Simulation summary

Nb5Sb4 (I4/m) by PBEsol + SOC => a-axis plasma energy 2.5 eV, ħω_p,c 3.0 eV
V2C (P-3m1) by r²SCAN => a-axis plasma energy 2.7 eV, ħω_p,c 2.9 eV
Ca3Rh2Ga3 (Pnma) by PBEsol => plasma frequency 1.9 eV, root mean square electron velocity on the Fermi surface 0.24 ×10⁶ m/s, N_↑(EF) + N_↓(EF) 0.53 per eV per atom, electron-phonon coupling strength 0.41, transport electron-phonon coupling constant 0.42, phonon energy at which the cumulative transport electron-phonon coupling reaches half its total 10 meV
TaNb2Mo3 (P4/mmm) by PBEsol + SOC => a-axis plasma energy 8.1 eV, ħω_p,c 7.3 eV
TiRhPdCu (Pmmm) by r²SCAN => plasma frequency 2.8 eV, root mean square electron velocity on the Fermi surface 0.46 ×10⁶ m/s, ħω_ln 21 meV, ħω̄_2 23 meV, EPC constant λ × second moment of the phonon energy ⟨ω²⟩ 51 meV², λ-weighted median phonon energy 23 meV
Zr3NiO (Cmcm) by r²SCAN => plasma frequency 3.3 eV, root mean square electron velocity on the Fermi surface 0.33 ×10⁶ m/s, N_↑(EF) + N_↓(EF) 0.62 per eV per atom, electron-phonon coupling strength 0.64, transport electron-phonon coupling constant 0.68, phonon energy at which the cumulative transport electron-phonon coupling reaches half its total 17 meV
ThCr2Si2-type SrRh2As2 by r²SCAN => a-axis plasma energy 4.2 eV, ħω_p,c 4.1 eV
Ba3Ge2N2 (P2_1/m) by r²SCAN => plasma frequency 2.0 eV, root mean square electron velocity on the Fermi surface 0.45 ×10⁶ m/s, ħω_ln 17 meV, ħω̄_2 30 meV, EPC constant λ × second moment of the phonon energy ⟨ω²⟩ 210 meV², λ-weighted median phonon energy 14 meV
Ti2ZnC MAX phase by r²SCAN => plasma frequency 4.2 eV, root mean square electron velocity on the Fermi surface 0.44 ×10⁶ m/s, ħω_ln 16 meV, ħω̄_2 31 meV, EPC constant λ × second moment of the phonon energy ⟨ω²⟩ 420 meV², λ-weighted median phonon energy 12 meV
TaB (Cmcm) by r²SCAN => plasma frequency 5.1 eV, root mean square electron velocity on the Fermi surface 0.75 ×10⁶ m/s, ħω_ln 29 meV, ħω̄_2 42 meV, EPC constant λ × second moment of the phonon energy ⟨ω²⟩ 450 meV², λ-weighted median phonon energy 23 meV
In3Se2 (R-3m) by r²SCAN => a-axis plasma energy 3.7 eV, ħω_p,c 3.5 eV
CaAuAl (Pnma) by PBEsol + SOC => plasma frequency 3.6 eV, root mean square electron velocity on the Fermi surface 0.51 ×10⁶ m/s, N_↑(EF) + N_↓(EF) 0.39 per eV per atom, electron-phonon coupling strength 0.28, transport electron-phonon coupling constant 0.28, phonon energy at which the cumulative transport electron-phonon coupling reaches half its total 17 meV
MnP-type ZrTe by PBEsol + SOC => plasma frequency 2.2 eV, root mean square electron velocity on the Fermi surface 0.31 ×10⁶ m/s, N_↑(EF) + N_↓(EF) 0.44 per eV per atom, electron-phonon coupling strength 0.29, transport electron-phonon coupling constant 0.30, phonon energy at which the cumulative transport electron-phonon coupling reaches half its total 15 meV
Pt2CuAl (P4/mmm) by r²SCAN => plasma frequency 4.4 eV, root mean square electron velocity on the Fermi surface 0.75 ×10⁶ m/s, ħω_ln 12 meV, ħω̄_2 17 meV, EPC constant λ × second moment of the phonon energy ⟨ω²⟩ 48 meV², λ-weighted median phonon energy 10 meV
ScZnAl2 (P4/mmm) by r²SCAN => plasma frequency 5.6 eV, root mean square electron velocity on the Fermi surface 0.84 ×10⁶ m/s, N_↑(EF) + N_↓(EF) 0.29 per eV per atom, electron-phonon coupling strength 0.20, transport electron-phonon coupling constant 0.21, phonon energy at which the cumulative transport electron-phonon coupling reaches half its total 24 meV
Hf2N (P-3m1) by r²SCAN => plasma frequency 4.2 eV, root mean square electron velocity on the Fermi surface 0.39 ×10⁶ m/s, ħω_ln 18 meV, ħω̄_2 27 meV, EPC constant λ × second moment of the phonon energy ⟨ω²⟩ 430 meV², λ-weighted median phonon energy 15 meV
BaIn4 (I4/mmm) by r²SCAN => plasma frequency 3.9 eV, root mean square electron velocity on the Fermi surface 0.93 ×10⁶ m/s, N_↑(EF) + N_↓(EF) 0.20 per eV per atom, electron-phonon coupling strength 0.31, transport electron-phonon coupling constant 0.35, phonon energy at which the cumulative transport electron-phonon coupling reaches half its total 5.5 meV
PtSnSi (R-3m) by r²SCAN => plasma frequency 7.1 eV, root mean square electron velocity on the Fermi surface 1.05 ×10⁶ m/s, ħω_ln 8.9 meV, ħω̄_2 15 meV, EPC constant λ × second moment of the phonon energy ⟨ω²⟩ 160 meV², λ-weighted median phonon energy 8.0 meV
Zr5ZnSb3 (P6_3/mcm) by r²SCAN => a-axis plasma energy 2.4 eV, ħω_p,c 2.7 eV
Ca3Ir4Ge4 (I-43m) by PBEsol + SOC => plasma frequency 2.0 eV, root mean square electron velocity on the Fermi surface 0.20 ×10⁶ m/s, ħω_ln 12 meV, ħω̄_2 17 meV, EPC constant λ × second moment of the phonon energy ⟨ω²⟩ 190 meV², λ-weighted median phonon energy 14 meV
Ca4PtGa3 (Pmm2) by r²SCAN => a-axis plasma energy 4.6 eV, plasma frequency along the b axis 3.4 eV, ħω_p,c 1.8 eV
AuSn (Pnma) by PBEsol + SOC => plasma frequency 7.0 eV, root mean square electron velocity on the Fermi surface 0.93 ×10⁶ m/s, ħω_ln 7.1 meV, ħω̄_2 9.3 meV, EPC constant λ × second moment of the phonon energy ⟨ω²⟩ 63 meV², λ-weighted median phonon energy 7.0 meV
Y8C3O (R-3m) by r²SCAN => plasma frequency 2.7 eV, root mean square electron velocity on the Fermi surface 0.35 ×10⁶ m/s, ħω_ln 21 meV, ħω̄_2 29 meV, EPC constant λ × second moment of the phonon energy ⟨ω²⟩ 240 meV², λ-weighted median phonon energy 19 meV
Y2Rh2CuSi3 (Amm2) by r²SCAN => a-axis plasma energy 4.0 eV, plasma frequency along the b axis 3.3 eV, ħω_p,c 4.3 eV